{"compound": "La3SbN2", "space_group": "No. 59", "system": "T = 300 K", "method": "r²SCAN", "lattice thermal conductivity within one 100 nm grain (a) [W/(m K)]": 3.1, "lattice thermal conductivity within one 100 nm grain (b) [W/(m K)]": 2.3, "lattice thermal conductivity within one 100 nm grain (c) [W/(m K)]": 2.6}